Ruddlesden-Popper form of Sr₅Hf₄O₁₃, stress-free, space group Cmc21 by r2SCAN+rVV10 (remark: not checked against measurements) => O contribution to the valence band maximum 0.95, fraction of Hf character at the bottom of the conduction band 0.81, fraction of Sr character at the bottom of the conduction band 0.14, fraction of O character at the bottom of the conduction band 0.05
rocksalt MgO with 4 Mg replaced by Cd in a supercell of 16 formula units, one quasi-random cell, stress-free, space group P1 by r2SCAN+rVV10 (remark: not checked against measurements) => O contribution to the valence band maximum 0.73, Cd contribution to the valence band maximum 0.26, fraction of O character at the bottom of the conduction band 0.47, fraction of Cd character at the bottom of the conduction band 0.36, fraction of Mg character at the bottom of the conduction band 0.18
perovskite-type SrHfO₃ with 1 Zn on the Hf sublattice and 1 vacancy on the O sublattice per 8 formula units, lowest arrangement found, stress-free, space group P1 by r2SCAN+rVV10 (remark: not checked against measurements) => O contribution to the valence band maximum 0.74, Zn contribution to the valence band maximum 0.22, fraction of O character at the bottom of the conduction band 0.33, fraction of Hf character at the bottom of the conduction band 0.31, fraction of Sr character at the bottom of the conduction band 0.22, fraction of Zn character at the bottom of the conduction band 0.14
perovskite SrHfO₃ with 1 In and 1 Nb both substituting for Hf per 8 formula units, lowest arrangement found, stress-free, space group P-1 by r2SCAN+rVV10 (remark: not checked against measurements) => O contribution to the valence band maximum 0.86, In contribution to the valence band maximum 0.09, fraction of Nb character at the bottom of the conduction band 0.60, fraction of Hf character at the bottom of the conduction band 0.24, fraction of O character at the bottom of the conduction band 0.13
perovskite-type BaTiO₃ in which lanthanum replaces 6 of the barium atoms and aluminum replaces 6 of the titanium atoms in 8 formula units, one quasi-random cell, stress-free, space group Ama2 by r2SCAN+rVV10 (remark: not checked against measurements) => O contribution to the valence band maximum 0.96, fraction of Ti character at the bottom of the conduction band 0.84, fraction of O character at the bottom of the conduction band 0.12
perovskite BaTiO3 with 2 Nd for Ba and 2 Al for Ti in 8 formula units, one quasi-random cell, stress-free, space group Cm by r2SCAN+rVV10 (remark: not checked against measurements; 4f levels left out) => O contribution to the valence band maximum 0.98, fraction of Ti character at the bottom of the conduction band 0.93, fraction of O character at the bottom of the conduction band 0.06
Y/Sb co-substituted anatase TiO₂ with 1 Y and 1 Sb on the Ti sublattice per 16 f.u., lowest arrangement found, stress-free, space group C2 by r2SCAN+rVV10 (remark: not checked against measurements) => O contribution to the valence band maximum 0.96, fraction of Ti character at the bottom of the conduction band 0.97
perovskite BaTiO3 with 1 Sc for Ti and 1 interstitial H in 8 formula units, lowest arrangement found, stress-free, space group P1 by r2SCAN+rVV10 (remark: not checked against measurements) => O contribution to the valence band maximum 0.99, fraction of Ti character at the bottom of the conduction band 0.90, fraction of O character at the bottom of the conduction band 0.08
perovskite-type CaTiO₃ in which strontium replaces 6 of the calcium atoms and hafnium replaces 6 of the titanium atoms in 8 formula units, one quasi-random cell, stress-free, space group P1 by r2SCAN+rVV10 (remark: not checked against measurements) => O contribution to the valence band maximum 0.94, fraction of Ti character at the bottom of the conduction band 0.76, fraction of Hf character at the bottom of the conduction band 0.11, fraction of O character at the bottom of the conduction band 0.10
perovskite BaTiO₃ with 1 K on the Ba site and 1 Nb on the Ti site in 8 formula units, one quasi-random cell, stress-free, space group Cm by r2SCAN+rVV10 (remark: not checked against measurements) => O contribution to the valence band maximum 0.99, fraction of Ti character at the bottom of the conduction band 0.68, fraction of Nb character at the bottom of the conduction band 0.21, fraction of O character at the bottom of the conduction band 0.09
16-formula-unit rock-salt MgO supercell with 1 Ge_Mg and 1 V_Mg, lowest arrangement found, stress-free, space group I4/mmm by r2SCAN+rVV10 (remark: not checked against measurements) => O contribution to the valence band maximum 0.97, fraction of O character at the bottom of the conduction band 0.49, fraction of Ge character at the bottom of the conduction band 0.29, fraction of Mg character at the bottom of the conduction band 0.22
SrTiO₃/CaTiO₃ superlattice (perovskite structure, (110) orientation), 2 and 2 cation planes in turn, stress-free, space group P-1 by r2SCAN+rVV10 (remark: not checked against measurements) => O contribution to the valence band maximum 0.96, fraction of Ti character at the bottom of the conduction band 0.94
B1-SrO/B1-BaO (111) superlattice, 2 and 2 cation planes in turn, stress-free, space group R-3m by r2SCAN+rVV10 (remark: not checked against measurements) => O contribution to the valence band maximum 0.85, Ba contribution to the valence band maximum 0.12, fraction of Ba character at the bottom of the conduction band 0.61, fraction of Sr character at the bottom of the conduction band 0.33, fraction of O character at the bottom of the conduction band 0.06
perovskite SrZrO₃ with 1 Sc and 1 Ta both substituting for Zr per 8 formula units, lowest arrangement found, stress-free, space group P-1 by r2SCAN+rVV10 (remark: not checked against measurements) => O contribution to the valence band maximum 0.94, fraction of Zr character at the bottom of the conduction band 0.47, fraction of Ta character at the bottom of the conduction band 0.40, fraction of O character at the bottom of the conduction band 0.08